DFT results

- SnTi$_2$O$_6$ (space group P$\bar{3}$1m, No. 162), interstitial H (H$_{\mathrm{i}}$): HSE transition level above valence band (+1/0) 3.47 eV, transition level below conduction band (+1/0) 0.00 eV
- defect chalcopyrite Al$_2$HgSe$_4$, interstitial H (H$_{\mathrm{i}}$): DD-RSH-CAM transition level above valence band (+1/-1) 2.38 eV, transition level below conduction band (+1/-1) 0.52 eV
- ZnMgSe$_2$ (space group R3m, No. 160), interstitial H (H$_{\mathrm{i}}$): HSE transition level above valence band (+1/-1) 1.75 eV, transition level below conduction band (+1/-1) 1.02 eV
- Rb$_3$GePSe$_7$ (space group P$\bar{1}$, No. 2), Cl substituting for Se (Cl$_{\mathrm{Se}}$), 2i Wyckoff site with reduced coordinates (0.47, 0.48, 0.7): HSE (remark: further charges may be stable) transition level above valence band (+1/-1) 1.23 eV, transition level below conduction band (+1/-1) 1.27 eV